DFT results

Formula	Case	Method	Closest C-Au separation at the solute atom [angstrom]	Q_Bader(C solute) [e]	Voronoi volume of the C solute [Å^3]
C at the Σ5 (210)[001] symmetric tilt grain boundary in fcc Au	most stable site, one solute atom per 0.76 nm²	r2SCAN meta-GGA	2.04	-0.35	13.1